DFT results

* Ni3AuSi6 (space group R-3m): r2SCAN meta-GGA volumetric mass density 6.59 g/cm^3, energy relative to competing phases -9 meV atom⁻¹, cohesion energy 4.88 eV/atom, DOS(E_F) 0.15 per eV per atom